Calculated properties

HfO2/SiO2 on Si(001) (model 2), model's only Hf atom bonded to five O in the amorphous HfO2 in a stack; PBEsol on HSE06 geometries (remark: atoms' shifts narrowly missed their lab check; one small model of the interface; the frozen core made Hf's shifts 21% too large in test molecules); Hf 4f binding energy shift in the initial-state approximation, relative to the average binding energy in the interior of the amorphous HfO2: 0.53 eV